Computed values

crystal	case	functional	remark	Arrhenius activation energy for molecular desorption (250 °C) [eV]	common logarithm of k_des in s⁻¹ for the molecularly adsorbed species leaving intact at 150 °C	common logarithm of k_des in s⁻¹ for the molecularly adsorbed species leaving intact at 250 °C	common logarithm of k_des in s⁻¹ for the molecularly adsorbed species leaving intact at 350 °C	common logarithm of k_des in s⁻¹ for the molecularly adsorbed species leaving intact at 450 °C
HfO2 (amorphous, 6.7 surface F per nm²)	tetrakis(ethylmethylamido)hafnium adsorbed, cell footprint 1.19 nm²	transition-state theory on rev-vdW-DF2//r²SCAN+rVV10	not checked against measurements; crowded by its periodic images; one patch of a glass that a learned potential made; the slab has a lower form	2.04	-0.9	3.8	6.9	9.2